DFT results

We ran MACE-MPA-0 (machine-learned potential) on a (010)-oriented orthorhombic SiO$_2$ surface (Pna2$_1$) (10.7 Å slab) and found that its surface energy γ is 1.88 J/m2. In experiments on SiO2 (amorphous), the mean surface energy is 0.259 J/m² (296 K, surface in air, HF solution calorimetry).
When a (100)-oriented orthorhombic Nb-Mo compound NbMo$_2$ surface (Fmmm) (8.0 Å slab) is calculated with PET-OMAD-S (machine-learned potential), the surface energy γ is 3.27 J/m2.
We ran DFT (PBEsol) on the (110) surface of B2 ScAg (Pm-3m) (9.6 Å film) and found that its surface energy γ is 1.28 J/m2.
We ran DFT (PBEsol) on a (100)-oriented tetragonal LaOCl surface (P4/nmm) (6.1 Å slab) and found that its surface energy γ is 0.80 J/m2.
We ran PET-MAD-S 1.6 (machine-learned potential) on a (10$\bar{1}$0) slab of rhombohedral ZrTaB$_2$ (zirconium tantalum boride) (R$\bar{3}$m) (3.9 Å slab) and found that its surface energy γ is 2.80 J/m2.
When a (0001)-oriented dhcp Al surface (P6$_3$/mmc) (7.1 Å slab) is calculated with EAM (force field), the surface energy γ is 0.91 J/m2. Experiment gives Al (fcc, Fm-3m) a mean surface energy of 1.14 J/m².
We ran RPBE on a (11$\bar{2}$0)-oriented rhombohedral InAlPSb surface (R3m) (10.5 Å slab) (remark: doubtful: it includes the strain energy of another functional's geometry) and found that its surface energy γ is 0.18 J/m2.
When a (110) slab of thortveitite (Sc$_2$Si$_2$O$_7$) (15.4 Å slab) is calculated with DFT-LDA (remark: doubtful: it includes the strain energy of another functional's geometry), the surface energy γ is 1.19 J/m2.
We ran LAK on a (11$\bar{2}$0)-oriented α-GeTe surface (8.4 Å slab) (remark: doubtful: it includes the strain energy of another functional's geometry) and found that its surface energy γ is 0.17 J/m2.
We ran revPBE on a (101) slab of tetragonal CoNiSi$_4$ (cobalt nickel silicide) (P4/mmm) (9.2 Å slab) (remark: doubtful: it includes the strain energy of another functional's geometry) and found that its surface energy γ is 1.20 J/m2.
We ran PET-OMAD-S (machine-learned potential) on a (001)-oriented pseudobrookite-type MgTi$_2$O$_5$ surface (5.1 Å slab) and found that its surface energy γ is 1.36 J/m2.
We ran TPSS on the (11-20) surface of NaSnP (P63mc) (9.8 Å film) (remark: doubtful: it includes the strain energy of another functional's geometry) and found that its surface energy γ is 0.61 J/m2.
When the (010) surface of Ta2Nb3N5 (Amm2) (14.8 Å film) is calculated with PET-MAD-S 1.6 (machine-learned potential), the surface energy γ is 3.46 J/m2.
We ran DFT (PBEsol) on a (11$\bar{2}$0) slab of rhombohedral Li$_4$MgHg$_2$Ge (lithium magnesium mercury germanide) (R3m) (11.4 Å slab) and found that its surface energy γ is 0.71 J/m2.
When a (001)-oriented MnP-type PtGe surface (9.1 Å slab) is calculated with DFT-LDA, the surface energy γ is 1.49 J/m2.
We ran DFT (PBEsol) on a (100)-oriented orthorhombic ordered Si$_{1.5}$Ge$_{0.5}$C surface (Imm2) (6.4 Å slab) and found that its surface energy γ is 1.61 J/m2.
When a (110)-oriented orthorhombic ZrGeTe$_4$ surface (Cmc2$_1$) (3.8 Å slab) is calculated with PET-OMat-S (machine-learned potential), the surface energy γ is 0.32 J/m2.
We ran DFT (PBEsol) on a (100)-oriented MnP-type NiGe surface (8.0 Å slab) and found that its surface energy γ is 2.02 J/m2.
When a (010)-oriented orthorhombic Ta$_5$NbC$_3$N$_3$ surface (Amm2) (13.6 Å slab) is calculated with PET-OMAD-S (machine-learned potential), the surface energy γ is 3.42 J/m2.
We ran PW91 on the (110) surface of HfNF (F-43m) (16.3 Å film) (remark: doubtful: it includes the strain energy of another functional's geometry) and found that its surface energy γ is 0.97 J/m2.
When the (110) surface of Li2RhGa (F-43m) (6.3 Å film) is calculated with PET-OMat-S (machine-learned potential), the surface energy γ is 1.00 J/m2.
We ran PET-OMat-S (machine-learned potential) on a (100)-oriented tetragonal Ag-Au-Sn compound AgAuSn surface (I4mm) (9.2 Å slab) and found that its surface energy γ is 0.60 J/m2.
We ran DFT (PBEsol) on a (11$\bar{2}$0) slab of rhombohedral HfZrRu$_2$Sb$_2$ (hafnium zirconium ruthenium antimonide) (R3m) (8.8 Å slab) and found that its surface energy γ is 1.59 J/m2.
When the (10-10) surface of CsInI2 (P-3m1) (17.9 Å film) is calculated with DFT (PBE), the surface energy γ is 0.07 J/m2.
When the (110) surface of TiSiO4 (I41md) (8.8 Å film) is calculated with MACE-MPA-0 (machine-learned potential), the surface energy γ is 0.70 J/m2.
We ran DFT (PBE) on a (100)-oriented monoclinic W-Mo-Ni compound WMo$_2$Ni$_2$ surface (C2/m) (7.9 Å slab) and found that its surface energy γ is 2.74 J/m2.
We ran DFT (PBE) on a (111)-oriented vacancy-ordered double perovskite Cs$_2$TeCl$_6$ surface (Fm$\bar{3}$m) (12.1 Å slab) and found that its surface energy γ is 0.06 J/m2.
When the (010) surface of PdNi2 (Immm) (8.8 Å film) is calculated with PET-OMat-S (machine-learned potential), the surface energy γ is 2.04 J/m2.
We ran r²SCAN+D4 on the (11-20) surface of Cd2PCl (R3m) (10.8 Å film) and found that its surface energy γ is 0.32 J/m2.
When a (100)-oriented orthorhombic HInO$_2$ surface (Pmn2$_1$) (6.7 Å slab) is calculated with PW91 (remark: doubtful: it includes the strain energy of another functional's geometry), the surface energy γ is 1.13 J/m2.
We ran MACE-MPA-0 (machine-learned potential) on the (110) surface of Fe2CoNi (P4/mmm) (3.4 Å film) and found that its surface energy γ is 2.13 J/m2.
We ran PET-OMAD-S (machine-learned potential) on a (001)-oriented rutile-type WO$_2$ surface (4.0 Å slab) and found that its surface energy γ is 1.99 J/m2.